PBE predicts that CuGaSeS [P-4] (2 + 2 superlattice) has a θD^el of 309.6 K.
SevenNet-0 (machine-learned potential) predicts that Cd2ZnSe2Te [Imm2] has an atomic volume of 30 Å^3/atom.
PBEsol predicts that HfTiSiGe [Pmma] (2 + 2 superlattice) has a crystal density of 8.325 g cm⁻³, a nearest-neighbor distance averaged over all atoms of 2.622 Å, an a of 4.574 Å, a cell parameter along the b axis of 7.535 Å, a length of lattice vector c of 7.572 Å and an average bond length from Ge to its 12 closest atoms of 2.879 Å.
r2SCAN predicts that LiLaCdSbAs [Pmmm] (2 + 2 superlattice) has a D(E) averaged from about 0.4 eV below to about 0.4 eV above EF of 0.325 states/eV per atom.
PBE predicts that VCoCuAl [P4mm] has a D(E) averaged from about 0.4 eV below to about 0.4 eV above EF of 0.845 states/eV per atom, an electron spin polarization in an energy window around EF of -1.93 % and a maximum atom-resolved spin moment of 0.548 μ_B.
PBEsol gives CoPtNi4Cu2 [P3m1] (2 + 2 superlattice) a D(E) averaged from about 0.4 eV below to about 0.4 eV above EF of 1.221 states/eV per atom, an electron spin polarization in an energy window around EF of -61.03 % and a maximum atom-resolved spin moment of 1.711 μ_B.
PBE predicts that Ru2Pt2GeSi3 [Pm] has an atomic volume of 15 Å^3/atom.
LDA gives a 2D sheet of HfSTe (two layers, parallel, Te over Hf) a D(E) averaged from about 0.2 eV below to about 0.2 eV above EF of 0.250 states/eV per atom and an interlayer binding energy of the bilayer of 0.172 J m⁻².
optB88-vdW predicts that a sheet of HfSeTe (two layers, turned 180°, Te over Te) has a WF of 5.0 eV.
PET-OMat-S (machine-learned potential) predicts that FeRuCo3Ni3 [Pmm2] (2 + 2 superlattice) has a bulk modulus K of 175 GPa.
PBEsol gives In4P2SbAs [P-4m2] (1 + 1 superlattice) an isotropic shear modulus μ (Hill approximation) of 26.00 GPa, a VRH-averaged elastic modulus E of 67.57 GPa, a C11 of 95.36 GPa, a C12 of 29.29 GPa, a C13 of 44.34 GPa and a C33 of 79.50 GPa.
PBEsol gives cubic GaSb an a of 6.112 Å, a crystal density of 5.571 g cm⁻³, a nearest-neighbor distance averaged over all atoms of 2.646 Å and an average bond length from Sb to its 4 closest atoms of 2.646 Å. As measured, GaSb (F-43m) has a = 6.09 Å (single crystal, 300 K) and a density of 5.6 g/cm³ (solid at its melting point).
PBE+D3(BJ) predicts that a 2D sheet of Ga2TeSe (two layers, turned 180°, Te over a hollow) (remark: doubtful) has an ionisation energy of 5.4 eV.
r²SCAN+rVV10 gives SiGeS4 [Pbcm] (2 + 2 superlattice) a me* of 0.86 m_0.
PBEsol+D3(BJ) gives a 2D sheet of InGaTe2 (two layers, turned 180°, Te over Te) (remark: doubtful) an ionisation energy of 5.0 eV.
revPBE gives Sc2PBi [R-3m] a D(E) averaged from about 0.4 eV below to about 0.4 eV above EF of 0.515 states/eV per atom.
PBEsol gives Co2NiPtGe2Si2 [Pmm2] (1 + 1 superlattice) an atomic volume of 13 Å^3/atom.
BLYP+D3 gives a 2D sheet of InGaS2 (two layers, parallel, S over In) (remark: doubtful) an ionisation energy of 6.0 eV.
rev-vdW-DF2 predicts that SnGe3TeSe2S [Pm] (1 + 1 superlattice) has an average bond length from S to its 3 closest atoms of 2.606 Å and an average bond length from Te to its 3 closest atoms of 2.769 Å.
PBE gives BaSrPt2Al2 [Pmm2] (1 + 1 superlattice) an atomic volume of 26 Å^3/atom.
r2SCAN predicts that InBNSb [R3m] has a D(E) averaged from about 0.4 eV below to about 0.4 eV above EF of 0.108 states/eV per atom.
PBE+D3(BJ) predicts that a 2D sheet of Zn2PI (two layers, parallel, I over P) has an a of 4.034 Å, a nearest-neighbor distance averaged over all atoms of 2.406 Å, a geometric thickness (center to center of the outermost atoms) of 11.38 Å and a center-to-center interlayer distance of 7.562 Å.
PBE predicts that KNaTaNbO6 [R3] (2 + 2 superlattice) has an atomic volume of 13 Å^3/atom.
PBE+D3(BJ) predicts that a 2D sheet of NbSSe (two layers, parallel, Se over S) (remark: doubtful) has a WF of 5.9 eV.